Within r2SCAN+D3(BJ)-ATM, the neutral calcium self-interstitial in BaCaZnS$_3$ (Cmcm) (36-site supercell, all Δμ = 0 relative to the elemental phases) is found to have a ΔE$_f$ of 1.81 eV.

A neutral tellurium-on-indium antisite in ordered InTe$_{0.5}$Se$_{0.5}$ (R$\bar{3}$m) (28-site supercell, all Δμ = 0 relative to the elemental phases) was studied in DFT (r2SCAN), where its ΔE$_f$ equals 1.18 eV.

A neutral Sb interstitial in KCdSbCl6 (P312) (27-atom cell, from the pure elements) was studied in MACE-MPA-0 (machine-learned potential), where its ΔE$_f$ equals 1.60 eV.

Within BLYP+D3, a neutral antimony-site vacancy (3-fold site) in Sb$_4$Se$_3$ (R$\bar{3}$m) (28-atom cell, Sb-rich growth conditions) (remark: doubtful: it includes the strain energy of another functional's geometry) is found to have a ΔE$_f$ of 1.30 eV.